Q: What does PBEsol give for TbB$_2$ in P6/mmm, no. 191?
A: The lattice parameter a is 3.274 Å.
When TbB2 (P6/mmm) is measured, a = 3.29, c = 3.878 Å (AlB2 type).